Relaxed structures from a DFT study of one Sr atom on free-standing monolayer 1H-WS2 with a vacancy of one W and all its six S neighbours

They can include metastable forms and reference structures, such as a clean host or a free molecule. Learned potentials proposed many of the starting structures, and made any amorphous part.

A slab (S48SrW26, net moment 2 μB), relaxed in r2SCAN+rVV10:
75
Lattice="14.2655 8.2362 0 -14.2655 8.2362 0 0 0 17" pbc="T T F"
S -1.548 4.55 6.834
S 1.545 4.551 6.83
S -9.561 7.273 6.842
S 9.551 7.301 6.834
S -3.169 12.859 6.83
S 3.186 12.878 6.842
S -2.914 1.682 6.889
S -7.873 4.545 6.876
S -4.696 4.508 6.888
S 4.687 4.499 6.883
S 7.875 4.548 6.862
S -6.341 7.296 6.877
S -3.156 7.341 6.873
S 3.151 7.342 6.873
S 6.33 7.299 6.873
S -0.002 7.378 6.862
S -11.373 9.883 6.889
S -8.027 10.044 6.886
S 8.013 10.049 6.888
S -4.783 10.072 6.873
S 4.776 10.079 6.877
S -1.553 10.164 6.883
S 1.553 10.165 6.886
S 0.02 13.143 6.889
W -4.61 2.661 8.427
W 4.601 2.655 8.431
W -1.363 2.777 8.389
W 1.352 2.783 8.384
W -9.479 5.472 8.431
W -6.295 5.455 8.439
W -3.134 5.481 8.422
W -0.002 5.509 8.408
W 3.131 5.479 8.418
W 6.292 5.455 8.427
W 9.493 5.483 8.408
W -11.184 7.974 8.406
W 11.179 8.027 8.389
W -7.958 8.211 8.428
W -4.758 8.236 8.433
W 4.753 8.238 8.433
W 7.952 8.209 8.421
W -1.579 8.296 8.428
W 1.574 8.295 8.43
W -6.397 10.962 8.43
W -3.18 11.021 8.418
W 3.175 11.022 8.428
W 6.393 10.959 8.439
W 0 11.16 8.431
W -1.734 13.909 8.384
W 1.767 13.934 8.405
S -2.82 1.627 9.966
S 2.799 1.615 9.959
S -7.878 4.548 10.001
S -4.679 4.507 9.981
S -1.531 4.524 9.974
S 1.528 4.526 9.972
S 4.677 4.506 9.976
S 7.891 4.559 9.979
S -9.576 7.294 9.988
S -6.344 7.304 9.99
S -3.151 7.331 9.985
S 3.148 7.328 9.983
S 6.341 7.299 9.985
S 9.582 7.3 9.974
S -0.003 7.358 9.979
S -8.026 10.041 9.977
S 8.022 10.034 9.981
S -4.773 10.082 9.984
S 4.768 10.077 9.99
S -1.564 10.168 9.976
S 1.556 10.165 9.977
S -3.156 12.887 9.972
S 3.161 12.882 9.988
S 0 13.24 9.959
Sr -14.255 8.23 10.171

A slab (S48SrW26), relaxed in r2SCAN+rVV10:
75
Lattice="14.2655 8.2362 0 -14.2655 8.2362 0 0 0 17" pbc="T T F"
S -1.515 4.571 6.744
S 1.513 4.571 6.744
S -9.551 7.262 6.744
S 9.549 7.262 6.744
S -3.203 12.876 6.744
S 3.201 12.876 6.744
S -2.839 1.639 6.828
S 2.837 1.639 6.828
S -7.853 4.534 6.79
S -4.672 4.484 6.81
S 4.67 4.484 6.81
S 7.851 4.534 6.79
S -6.335 7.292 6.792
S -3.149 7.341 6.792
S 3.147 7.341 6.792
S 6.333 7.292 6.792
S -0.001 7.405 6.79
S -8.047 10.039 6.81
S 8.046 10.039 6.81
S -4.784 10.076 6.792
S 4.782 10.076 6.792
S -1.549 10.185 6.809
S 1.547 10.185 6.809
S -0.001 13.196 6.828
W -1.305 2.841 8.324
W 1.304 2.841 8.324
W -9.466 5.465 8.342
W -3.124 5.476 8.341
W -0.001 5.543 8.342
W 3.122 5.476 8.342
W 9.465 5.465 8.342
W -11.154 7.946 8.324
W 11.152 7.946 8.324
W -7.962 8.203 8.341
W -4.756 8.236 8.348
W 4.754 8.236 8.348
W 7.96 8.203 8.342
W -3.182 11.03 8.341
W 3.18 11.03 8.341
W -1.809 13.922 8.324
W 1.807 13.922 8.324
W -4.581 2.645 8.36
W 4.579 2.645 8.36
W -6.277 5.449 8.353
W 6.275 5.449 8.353
W -1.581 8.313 8.353
W 1.579 8.313 8.353
W -6.41 10.947 8.353
W 6.408 10.947 8.353
W -0.001 11.184 8.36
S -2.725 1.573 9.877
S 2.723 1.573 9.877
S -7.862 4.539 9.911
S -4.665 4.496 9.898
S 4.663 4.495 9.898
S 7.86 4.539 9.911
S -1.521 4.553 9.909
S 1.519 4.553 9.909
S -9.563 7.276 9.909
S -6.339 7.298 9.902
S -3.152 7.335 9.902
S 3.15 7.335 9.902
S 6.337 7.298 9.902
S 9.561 7.276 9.909
S -0.001 7.395 9.911
S -8.042 10.027 9.898
S 8.04 10.027 9.898
S -4.778 10.077 9.902
S 4.776 10.077 9.902
S -1.562 10.186 9.898
S 1.56 10.186 9.897
S -3.184 12.879 9.909
S 3.182 12.879 9.909
S -0.001 13.328 9.877
Sr -0.001 0 10.256
